Computed values

crystal & space group & case & method & remark & result \\
\hline
ordered Hf0.75Zr0.25S0.5Se1.5 & Pm, monoclinic & ultrathin sheet, 1 layer & rVV10 & - & ionization energy 5.82 eV \\
Ti3CoZn2 & P4/mmm, tetragonal & point defect Ni_{Co}, 1 in 4 & PBEsol+DMFT & - & largest paramagnetic-state d-shell local moment at long times 0.471 μB; largest unscreened (instantaneous) d-shell local moment 1.756 μB \\
Zr3Ti2Ir3 & P6_3/mcm, hexagonal & - & r²SCAN & - & DOS near EF (about ±0.4 eV) 0.934 states/eV per atom \\
Zr2TaSnSe8 & - & neutral point defect Sn_{Se} (site 7 of 8) in a sheet, 36-atom cell & GGA-PBEsol & doubtful & electron work function 4.95 eV \\